Computed values

## In₂ZrCl₆(001) slab in C2/m, 5.7 Å slab
SOGGA results
EA: 4.05 eV

## Rh₃Zn in P6₃/mmc, neutral Hᵢ, supercell of 24 atoms
DFT-HSE06 results
N(E) within ~0.4 eV of E_F: 0.564 states/eV per atom

## Cs₂K₂Na₄TeSe₃ in Pm
DFT-PBEsol results
formation energy: -1.05 eV/atom

## Y5RhAu4 in P4/mmm, (110) surface, 7.5 Å film
DFT-r2SCAN results
calculated band gap E_g: 0.00 eV

## PdBiSe in P3m1, neutral Nᵢ, supercell of 27 atoms
DFT-HSE06 results
N(E) within ~0.4 eV of E_F: 0.347 states/eV per atom

## BaSr2Zn in P4/mmm, (110) surface, 8.4 Å film
DFT-PBEsol results
remark: doubtful
N(E) within ~0.2 eV of E_F: 1.208 states/eV per atom

## K2ZrTaO6 in Fm-3m, neutral N interstitial, 30-atom cell, from the pure elements
r²SCAN+SOC results
remark: doubtful: it includes the strain energy of another functional's geometry
E_f: 0.40 eV

## LaNb₂Al₄(100) slab in I4/mmm, 3.5 Å slab
SG4 results
remark: doubtful: it includes the strain energy of another functional's geometry
specific surface energy: 1.95 J/m^2

## CoAl5 in P-3m1
DFT-r2SCAN results
N(E) within ~0.2 eV of E_F: 0.398 states/eV per atom
spin polarization around the Fermi energy: -23.91 %
largest single-site spin moment (m_max): 1.005 Bohr magnetons

## ZrTi6Ge4 in R-3m
DFT-PBEsol results
calculated band gap E_g: 0.00 eV

## CaScAu₄, (110)-oriented film, approximately 10 Å thick
DFT-PBEsol results
N(E) within ~0.2 eV of E_F: 0.565 states/eV per atom

## cesium hexafluoroplatinate(IV) in P3̄m1
PET-MAD-S 1.6 (machine-learned potential) results
formation energy: -2.42 eV/atom

## Pu₂ZnPd₃ in R3̄m
DFT-PBEsol results
formation energy: -0.65 eV/atom

## Ta₃NbRu₁₂ in Im3̄m
WC results
remark: doubtful: it includes the strain energy of another functional's geometry
alloy formation enthalpy from the Pm3̄m parent compounds NbRu₃ and TaRu₃: -0.321 meV atom⁻¹

## NaHClBr(010) slab in Cm, 4.4 Å slab
GW (G₀W₀@r²SCAN) results
remark: doubtful
calculated smallest valence-to-conduction band gap at the same k-point: 8.995 eV

## Fe₂CoNi(112̄0) slab in R3m, 7.4 Å slab
HISS results
magnetization M: 2.29 Bohr magnetons per atom

## cubic spinel CuRh₂O₄, P_O, substituted fraction x = 1/16
DFT-PBEsol results
N(E) within ~0.4 eV of E_F: 0.759 states/eV per atom
total magnetic moment per cell: 0.000 Bohr magnetons
largest single-site spin moment (m_max): 0.000 Bohr magnetons

## TiV₃Rh₄ in I4/mmm
DFT-r2SCAN results
remark: doubtful: the cell and its end members may not have kept one structure
alloy formation enthalpy from the P4/mmm parent compounds TiRh and VRh: 31.53 meV atom⁻¹

## MgZn₆Se₇ in R3m, neutral Va_Se (site 6 of 7), supercell of 42 atoms
DFT-r2SCAN results
mean outward relaxation of the nearest neighbours around the defect: -0.096 Å
maximum host-atom displacement: 0.917 Å

## Ni₅Cu(101) slab in P4/mmm, 9.6 Å slab
DFT-HSE06 results
calculated band gap E_g: 0.00 eV

## InGaAlN₃ in Imm2
DFT (LDA) results
V/N: 12.1 Å3/atom

## LaTi₂Zn₉ in C2/m, neutral Va_Zn (6-fold site), 36-atom cell, chemical potentials of the pure elements
MACE-MPA-0 (machine-learned potential) results
E_f: 1.32 eV

## Ba₂PdAg₃Sb₄ in P4̄m2
DFT-PBEsol results
remark: doubtful
N(E) within ~0.4 eV of E_F: 0.376 states/eV per atom

## Hf4ZrC4N in R3m, neutral Hf-on-Zr antisite, 40-atom cell
DFT-r2SCAN results
N(E) within ~0.4 eV of E_F: 0.138 states/eV per atom

## HfTa₄Nb₂C₇ in C2/m, neutral Va_Ta (site 2 of 2), 28-atom cell, chemical potentials of the pure elements
PET-OMAD-S (machine-learned potential) results
E_f: 4.93 eV

## orthorhombic KCNS, neutral Va_K, 32-atom cell, chemical potentials of the pure elements
DFT-r2SCAN results
E_f: 4.39 eV

## Ba₂MgRuO₆ in Fm3̄m
DFT-HSE06 results
remark: not the ground state
N(E) within ~0.4 eV of E_F: 0.296 states/eV per atom
spin polarization around the Fermi energy: 99.64 %
largest single-site spin moment (m_max): 1.276 Bohr magnetons

## Cd₂SnSe₃S in P1
DFT-HSE06 results
V/N: 28.5 Å3/atom

## SrGe₂I₆, neutral Ge_I (next to 1 Ge and 2 Sr) in a sheet, supercell of 27 atoms
DFT (LDA) results
total magnetic moment per cell: 3 Bohr magnetons
largest single-site spin moment (m_max): 0.811 Bohr magnetons

## LaRhPtAl2 in P4/nmm
DFT-r2SCAN results
a-axis lattice constant: 4.362 Å
unit-cell edge length c: 10.03 Å

## GdOCl in P4/nmm, (100) surface, 7.8 Å film
DFT-PBEsol results
specific surface energy: 0.76 J/m^2

## Ni₇Zn in Fm3̄m, Fe_Ni (next to 12 Ni), substituted fraction x = 1/28
DFT-PBEsol results
N(E) within ~0.4 eV of E_F: 1.250 states/eV per atom
spin polarization around the Fermi energy: -41.51 %
total magnetic moment per cell: 15.02 Bohr magnetons
largest single-site spin moment (m_max): 2.622 Bohr magnetons